DFT (PBE) run on HfCrN2 (P-3m1) (remark: doubtful: it includes the strain energy of another functional's geometry) finished: E_form = -0.86 eV/atom
PET-OMat-S (machine-learned potential) run on CoNiIn (P3m1) finished: E_form = 0.12 eV/atom
PBE+D3 run on Cs2Sn2Cl3Br3 (P-4m2) finished: E_form = -1.56 eV/atom
DFT (PBE) run on AlP (P63/mmc) finished: E_form = -0.36 eV/atom; vs lab value: AlP (cubic, F-43m): formation enthalpy -164.4 kJ/mol (298 K)
DFT (PBEsol) run on KCuAs (P63/mmc) finished: E_form = -0.19 eV/atom
DFT (PBEsol) run on ZnLiAl (P4mm) finished: E_form = 0.01 eV/atom
DFT (PBEsol) run on Ga4AlSb5 (I-4m2) (remark: doubtful: it includes the strain energy of another functional's geometry) finished: E_form = -0.11 eV/atom
DFT (PBEsol) run on Na4NiPdAs4 (C2/m) finished: E_form = -0.39 eV/atom
DFT (PBEsol) run on YHg (R-3m) finished: E_form = -0.44 eV/atom
PET-OMat-S (machine-learned potential) run on TlSbSTe (Pmm2) (remark: doubtful: it includes the strain energy of another functional's geometry) finished: E_form = -0.09 eV/atom
RPBE run on PtAuCu2Zn4 (Pmmm) (remark: doubtful: it includes the strain energy of another functional's geometry) finished: E_form = -0.18 eV/atom
PBE+D3(BJ) run on TeCrO6 (Pm) finished: E_form = -1.08 eV/atom
rSCAN run on PbSn (Pm-3m) (remark: doubtful: it includes the strain energy of another functional's geometry) finished: E_form = 0.15 eV/atom
DFT (PBE) run on VPb3 (Pm-3n) (remark: doubtful: it includes the strain energy of another functional's geometry) finished: E_form = 0.50 eV/atom
r2SCAN meta-GGA run on TaNbP2 (Imm2) finished: E_form = -1.06 eV/atom
SevenNet-l3i5 (machine-learned potential) run on CoCuSn8 (C222) finished: E_form = -0.04 eV/atom
DFT (PBE) run on orthorhombic tridymite (SiO2) (C2221) finished: E_form = -2.78 eV/atom; vs lab value: SiO2 (α-tridymite): formation enthalpy -909.06 kJ/mol (298 K)
PET-OMat-S (machine-learned potential) run on WVS4 (P-6m2) (remark: doubtful: it includes the strain energy of another functional's geometry) finished: E_form = -0.83 eV/atom
DFT (PBE) run on MgHfSi2O7 (C2) finished: E_form = -3.02 eV/atom
PBE+D3(BJ) run on Al2NP (R3m) finished: E_form = -0.71 eV/atom
r2SCAN+D4 run on GaAl5PAs5 (Cm) finished: E_form = -0.60 eV/atom
r2SCAN meta-GGA run on Sr2Cu3O4Cl2 (I4/mmm) (remark: doubtful: it includes the strain energy of another functional's geometry) finished: E_form = -1.74 eV/atom
PBE+U run on Eu5CuPb3 (P63/mcm) finished: E_form = -0.40 eV/atom
DFT (PBEsol) run on Zn6Se5Te (P3m1) finished: E_form = -0.60 eV/atom